Calculated properties

Crystal	Symmetry	System	Theory	Remark	Result
MnFeCoNi	Pmmn, No. 59	(1,1) superlattice	PBEsol	-	DOS near E_F (about ±0.4 eV) 1.191 states/eV per atom; spin polarisation in the vicinity of the Fermi level -18.17 %; largest atomic spin magnetic moment 2.790 μB
Ta₂CN	P6̄m2, No. 187	(1,1) superlattice	LDA	-	DOS near E_F (about ±0.4 eV) 0.502 states/eV per atom
AlFe2	Fd-3m	-	PBE	-	DOS near E_F (about ±0.4 eV) 0.940 states/eV per atom; spin polarisation in the vicinity of the Fermi level 13.83 %; largest atomic spin magnetic moment 1.693 μB
PtIrCo	P3m1	-	PBEsol	not the ground state	DOS near E_F (about ±0.4 eV) 1.288 states/eV per atom; spin polarisation in the vicinity of the Fermi level -9.08 %; largest atomic spin magnetic moment 1.549 μB
ordered NiSi₀.₂₅Ge₀.₇₅	Pm, No. 6	-	LDA	-	DOS near E_F (about ±0.4 eV) 0.323 states/eV per atom
PdNiSTe	P3m1	-	PBE+D2	-	DOS near E_F (about ±0.4 eV) 0.599 states/eV per atom
TaWGeSi3	Cm	-	PBE	-	DOS near E_F (about ±0.4 eV) 0.241 states/eV per atom
Cd2MnNiO4	P3m1	1 + 1 superlattice	PBE	not the ground state	DOS near E_F (about ±0.4 eV) 0.398 states/eV per atom; spin polarisation in the vicinity of the Fermi level -36.12 %; largest atomic spin magnetic moment 4.133 μB
Ta₃Ti₃BSi₂	P31m, No. 157	(2,2) superlattice	PBE	-	DOS near E_F (about ±0.4 eV) 0.607 states/eV per atom
HfGeSi	F222	-	WC	-	DOS near E_F (about ±0.4 eV) 0.324 states/eV per atom
TiVCrN₃	P3̄m1, No. 164	-	PBEsol	-	DOS near E_F (about ±0.4 eV) 0.627 states/eV per atom; spin polarisation in the vicinity of the Fermi level 13.14 %; largest atomic spin magnetic moment 2.149 μB
HfCrCN	P3m1, No. 156	-	PW91	not the ground state	DOS near E_F (about ±0.4 eV) 0.658 states/eV per atom; spin polarisation in the vicinity of the Fermi level 47.84 %; largest atomic spin magnetic moment 1.660 μB